1. cubic GaP, rhenium incorporated on the gallium sublattice (Re(Ga)), net spin 0 μB at charge 0 and 1 μB at charge -1: HISS (remark: such values missed their lab check) full width at half maximum of the emission band at 0 K for electron capture at charge 0 0.14 eV, spectral width of the emission at T = 0 K (h⁺ capture, initial q = -1) 0.15 eV
2. Al2Y in Fd-3m, interstitial N next to a vacancy of Y: PBEsol + defect scattering theory (remark: not checked against measurements) Δρ0/c in the dilute limit 63.2 μΩ cm per at.%
3. ordered Hf0.5Zr0.5O2 in No. 7, yttrium–tantalum defect pair (Y(Zr)–Ta(Hf)), polar orthorhombic phase, Hf and Zr in alternate (001) planes, charge +1, spin 1/2, about C1 symmetry, nucleus: O with 2 Hf at 2.09 to 2.13 Å, 1 Zr at 2.20 Å and 1 Y at 3.02 Å, 2.7 Å from the atom with the most spin: PBEsol on HSE06 geometries (remark: a lower, rearranged state exists) ¹⁷O A_iso -6.01 MHz, electron–nuclear dipolar coupling constant T for ¹⁷O (A∥ = A_iso + 2T) -12.6 MHz, electric quadrupole interaction constant eQV_zz/h of O-17 0.90 MHz, spin density integrated over the atom's Voronoi cell 0.080 electrons
4. SiHCl2–Cl bond-breaking step SiHCl3* → SiHCl2* + Cl* on Si-terminated t-WSi2(112) with 4.8 CH3 nm⁻² preadsorbed, 1.24 nm² cell: harmonic transition-state theory on rev-vdW-DF2 (remark: this method missed its lab check on clean surfaces' barriers; the barrier may be too high, as the path starts above the reactants' lowest state; the layer rearranges into a higher form than its reference, and a lower one may exist) decadic logarithm of the forward rate coefficient in s⁻¹ at 200 °C -5.9, decadic logarithm of the forward rate coefficient in s⁻¹ at 300 °C -2.8, decadic logarithm of the forward rate coefficient in s⁻¹ at 400 °C -0.7, log10(sr) at 300 °C, with sr the reactive sticking coefficient without blocking by the layer -16.8
5. a-InGaZnO (In:Ga:Zn = 3:1:2), In atom (bonded to 5 O; 3.23 Å from the defect) at an O vacancy holding two H (charge 0; as two H on metals; the missing O was bonded to 1 In and 2 Zn; nearest metals Zn at 2.0 Å, In at 2.0 Å, Zn at 2.3 Å, In at 3.2 Å and Ga at 3.5 Å): DFT-r2SCAN (remark: not checked against measurements; a learned potential made the glass; with the core hole its sign may differ) initial-state ΔBE(In 1s) vs. the In mean in the defect-free film 0.44 eV, initial-state In 1s core-level binding energy shift relative to the same atom in the defect-free structure 0.04 eV
6. rutile SnO2 in No. 136, mercury incorporated on the tin sublattice (Hg(Sn)), charge -1, spin 1/2, about C2h symmetry, nucleus: O with 3 Sn at 2.05 to 2.08 Å, 4.69 Å from the atom with the most spin, mean of 2 alike: DFT-HSE06 ¹⁷O A_iso -8.60 MHz, electron–nuclear dipolar coupling constant T for ¹⁷O (A∥ = A_iso + 2T) -3.17 MHz, electric quadrupole interaction constant eQV_zz/h of O-17 6.61 MHz, η 0.13, spin density integrated over the atom's Voronoi cell 0.018 electrons, s-orbital spin population in the atom's PAW sphere 0.001 electrons
7. inward diffusion of B at the Si/Ti-terminated Ti5Si3(0001) surface, 2.1 B atoms/nm², from its most stable site up to 2.15 Å deep to that 2.15 to 4.3 Å deep: BEEF-vdW + harmonic transition-state theory on rescaled rev-vdW-DF2 geometries and vibrations (remark: not checked against measurements) decimal logarithm of the rate constant k in reciprocal seconds at 200 °C -23.2, decimal logarithm of the rate constant k in reciprocal seconds at 300 °C -16.8, decimal logarithm of the rate constant k in reciprocal seconds at 400 °C -12.4
8. cubic Cu in No. 225, in tension along [211], other stresses relaxed: DFT-r2SCAN (remark: past the first instability in r2SCAN) volume change at 10% tensile strain 3.9 %, volume change at 12.5% tensile strain 4.8 %, volume change at 15% tensile strain 5.8 %, volume change at 17.5% tensile strain 6.6 %, volume change at 20% tensile strain 7.4 %, volume change at 22.5% tensile strain 8.2 %
9. hexagonal MoP in No. 187, WC-type structure, in shear on (0001) along [1-100], other stresses relaxed: DFT-r2SCAN Mo-P bond length (most elongated bond of this type) under a shear strain of 17.5% 2.800 Å, Mo-P bond length (most elongated bond of this type) under a shear strain of 19.2% 2.860 Å, Mo-P bond length (most elongated bond of this type) under a shear strain of 21% 2.927 Å
10. Mo(110), with half a layer of O in threefold hollows (2×1), one impact of a neutral 25 eV Kr atom, incident along the normal, on a line that passes 0.97 Å from Mo 0.1 Å below the top and 1.70 Å from Mo at the top, slab at 0 K, at the moment of the greatest force on the projectile: r2SCAN molecular dynamics (remark: one trajectory, not a mean) net force on the projectile 36.5 eV/Å, internuclear distance between the projectile and the closest Mo atom 1.80 Å, projectile depth coordinate measured from the host's highest atom (positive into the solid) -1.29 Å, projectile KE 10.11 eV
11. an extra Be atom in amorphous Ti37Al27C36, relaxed from the largest voids, mean over sites: DFT-r2SCAN (remark: this method missed its lab check; a learned potential made the glass; the glass settled further at some sites; some hops end in hardly any well; single hops understate the barrier to diffusion) lowest single-hop migration barrier 0.96 eV, saddle-point energy of the lowest-barrier hop relative to bulk Be 1.04 eV
12. C on O's site with added H near the interface of amorphous SiO2 on amorphous InGaZnO4 (model 2), 6.6 Å into the amorphous InGaZnO4 from interface 1: HISS (remark: one site in one model; a metastable level in HSE06; the passivant doesn't stay bonded at the defect; the same calculation in HSE06 missed its lab check) 0/-1 trap level above the valence band edge of amorphous InGaZnO4 2.22 eV